GGA-PBEsol gives Pb3STe2 (#164) a shear modulus (Hill average) of 28.05 GPa, a Young's modulus (Hill average) of 70.64 GPa, a Poisson's ratio (Hill average) of 0.259, a longitudinal speed of sound in a polycrystal of 3.243 km/s and a transverse speed of sound in a polycrystal of 1.849 km/s.

r²SCAN gives Ba3ZrTi2O9 (#25) (pressurized to 1.5 GPa) a volume of 14 Å³ per atom.